Calculated properties

## niobium indium carbide MAX phase [P63/mmc]
r²SCAN+rVV10 results
E_f: -0.54 eV per atom

## RbTh2(PO4)3 [R-3c]
r²SCAN results
E_f: -3.09 eV per atom

## KNa2Au3P2 [R-3m]
optB86b-vdW results
E_f: -0.43 eV per atom

## Na3Sc(BO3)2 [P-3]
r²SCAN results
E_f: -2.66 eV per atom

## CsAg3S2 [C2/m]
r²SCAN results
E_f: -0.51 eV per atom

## ScTaO4 (scandium tantalate) [Cmmm]
GGA-PBEsol results
E_f: -3.21 eV per atom

## KAlS2 [I-42d]
r²SCAN results
E_f: -1.48 eV per atom

## InGaSe2S [Cc]
r²SCAN results
E_f: -0.71 eV per atom

## BaGeF6 [R-3m]
r²SCAN+rVV10 results
E_f: -3.42 eV per atom

## InTiNbO6 [P42nm]
HSE results
E_f: -2.57 eV per atom

## LiSbS2 [Fd-3m]
r²SCAN results
E_f: -0.73 eV per atom

## TaOBr2 [Pmmn]
r²SCAN+rVV10 results
E_f: -1.80 eV per atom

## BaPd2Cd3 [P6/mmm], ISPIN = 1
r²SCAN results
E_f: -0.47 eV per atom

## Ba2PdO2Cl2 [I4/mmm]
r²SCAN results
E_f: -2.27 eV per atom

## Li4CdN2 [Immm]
r²SCAN results
E_f: -0.30 eV per atom

## Zr4Ni4Pb3Bi [I-42m]
r²SCAN results
E_f: -0.48 eV per atom

## CoTaTe2 [P21/c]
r²SCAN+rVV10 results
E_f: -0.30 eV per atom

## Ti2MoPt [Fm-3m]
r²SCAN results
E_f: -0.70 eV per atom

## PbZrO3 (lead zirconate) [R3c]
r²SCAN+rVV10 results
E_f: -2.76 eV per atom

## Na3SbSeS3 [R3m]
GGA-PBEsol results
E_f: -0.76 eV per atom

## HgPtSeS [P21]
r²SCAN+rVV10 results
E_f: -0.34 eV per atom

## TaWSi4 [P4/mmm]
rev-vdW-DF2 results
E_f: -0.35 eV per atom

## WO2I2 (tungsten dioxydiiodide) [Imm2]
r²SCAN+rVV10 results
E_f: -1.35 eV per atom

## Cs2LiBiO4 [Cmc21]
r²SCAN results
E_f: -1.46 eV per atom

## LaPdAs2 [P4/nmm]
r²SCAN results
E_f: -1.02 eV per atom

## Nb7MoC8 [Fm-3m]
r²SCAN results
E_f: -0.54 eV per atom

## Ti2NH [R-3m]
r²SCAN results
E_f: -1.24 eV per atom

## Ni2In-type magnesium germanide
GGA-PBEsol results
E_f: -0.15 eV per atom
expt.: Mg2Ge (Fm-3m): formation enthalpy = -114 kJ/mol

## Tl2Bi2TeSe3 [R3m]
r²SCAN results
E_f: -0.46 eV per atom

## CsPSe3 [Pbcm]
r²SCAN+rVV10 results
E_f: -0.60 eV per atom

## K2SiAs2 [Ibam]
r²SCAN results
E_f: -0.59 eV per atom

## BaGa3Ge [I4mm]
r²SCAN results
E_f: -0.46 eV per atom